Computed values

At the TASK level, an O vacancy with added H near the interface of orthorhombic Hf0.5Zr0.5O2(100) on amorphous SiO2 (1.9 Å into the amorphous SiO2 from interface 1) (remark: one site in one model; the passivant doesn't stay bonded at the defect; the same calculation in HSE06 missed its lab check) shows an E(+1/-1) − E_v, orthorhombic Hf₀.₅Zr₀.₅O₂ of 3.55 eV.